[PBE-D3(BJ)] ATO-type SiO2 at 230 K and 3.5 bar: energy above the quartz form = 8.5 kJ/mol per T